## Rb₂TiBr₄I₂(010) surface (C2/m), 15.0 Å film
HSE06 results
computed minimum direct band gap: 2.416 eV

## AgInZrTe3 (P-1), As substituting for Te (3-fold site), 1 in 18
LDA results
remark: doubtful: it includes the strain energy of another functional's geometry
ΔE_sub: 0.48 eV

## Ir3Co4Pt (P4mm), (110) surface, 9.3 Å film
r2SCAN results
average nearest-neighbor distance ⟨dNN⟩: 2.499 angstrom
z_max − z_min of the slab's atomic positions: 7.960 angstrom
shortest interatomic distance: 2.370 angstrom

## Sc₆Au₅Ga (C2/m)
r2SCAN results
unit-cell parameter a: 4.739 angstrom
b-axis lattice constant: 14.35 angstrom
lattice parameter c: 6.818 angstrom